When Ti on Hf's site next to interstitial N in monoclinic HfO2 (P21/c) (charge +2, spin 1/2, about C1 symmetry, nucleus: O with 1 N at 1.35 Å, 1 Ti at 2.18 Å and 2 Hf at 2.30 to 2.43 Å, 1.35 Å from the atom with the most spin) is calculated with r2SCAN on HSE06 geometries (remark: in a test radical the isotropic part was over 25% off the all-electron value), the isotropic ¹⁷O hyperfine constant A<sub>iso</sub> is -24.7 MHz and the A<sub>dip</sub>(¹⁷O) (A∥ = A<sub>iso</sub> + 2A_dip) is -25.2 MHz.
We ran HSE06 hybrid DFT on Mg on Al's site next to Zn on Al's site in α-Al2O3 (R-3c) (charge -1, spin 1/2, about C1 symmetry, nucleus: O with 3 Al at 1.82 to 1.92 Å and 1 Zn at 1.95 Å, 2.66 Å from the atom with the most spin) (remark: HSE06, which gave the structure, may spread the hole too far) and found that its isotropic ¹⁷O hyperfine constant A<sub>iso</sub> is -6.54 MHz, its A<sub>dip</sub>(¹⁷O) (A∥ = A<sub>iso</sub> + 2A_dip) is -7.30 MHz, its oxygen-17 quadrupole coupling constant (QCC) is 2.51 MHz, its η is 0.62, its integrated spin magnetization in the atom's Voronoi volume is 0.039 electrons and its atomic s spin population ρ<sub>s</sub> (PAW sphere) is 0.001 electrons.
When the Hf-Ta pair (HfZr–TaZr) in baddeleyite (ZrO<sub>2</sub>) (charge 0, spin 1/2, about C1 symmetry, nucleus: O with 3 Zr at 2.17 to 2.25 Å and 1 Ta at 2.23 Å, 2.23 Å from the atom with the most spin) is calculated with DD-PBE0 on HSE06 geometries, the isotropic ¹⁷O hyperfine constant A<sub>iso</sub> is 2.40 MHz, the A<sub>dip</sub>(¹⁷O) (A∥ = A<sub>iso</sub> + 2A_dip) is -1.63 MHz, the oxygen-17 quadrupole coupling constant (QCC) is -1.43 MHz and the integrated spin magnetization in the atom's Voronoi volume is 0.026 electrons.